First-principles data

Ir2Rh (I4/mmm), (101) surface, 10.5 Å film by MS0 => near-Fermi-level density of states (DOS, window half-width ≈ 0.2 eV) 1.155 states/eV per atom
Sn2Si6C2Ge5P (Cm), far configuration by AM05 => near-Fermi-level density of states (DOS, window half-width ≈ 0.4 eV) 0.167 states/eV per atom
GaAl2B2N5 (Imm2) by DFT-HSE06 => heat of formation -0.96 eV/atom
CaTaN2 (R-3m), (11-20) surface, 9.4 Å film by DFT (LDA) => near-Fermi-level density of states (DOS, window half-width ≈ 0.2 eV) 0.280 states/eV per atom
Mg5S4Se (I4/mmm) by DFT (LDA) => θ_D^el 534.7 K
Zr4NiZn3(110) (P4/mmm), 9.2 Å slab by DFT-PBEsol => near-Fermi-level density of states (DOS, window half-width ≈ 0.2 eV) 1.092 states/eV per atom
PdPt5NiSn (Pmmm) by SevenNet-0 (machine-learned potential) => heat of formation -0.21 eV/atom
PbSn2S2Se (Cmc2_1) by DFT-HSE06 => heat of formation -0.44 eV/atom